Simulation summary

(010) 180° domain wall in orthorhombic Pca21 HfO2, reversed tetragonal pattern, in-register polar layers, locally Pbca, under -1% biaxial strain across the polar axis | r²SCAN+rVV10 | average hafnium bond length within a domain 2.134 Å | mean bond length dav of Hf in the domain-wall layer 2.132 Å | mean hafnium bond length at the transition state of the moving domain wall 2.122 Å